Simulation summary

Compound  Case  Method  Remark  Infrared intensity (per cell, field normal to the surface) [km/mol]
clean Si(111)-2×2 with adatoms  band of the antisymmetric Si-H stretch of SiH3 bonded to Si (2 modes per cell) at the reacting site after the step SiH4(g) → SiH3* + H* (at an adatom and the nearest rest atom (bare Si and bare Si)), 1.5 nm² supercell  rev-vdW-DF2  not checked against measurements; the product may have lower forms  0.0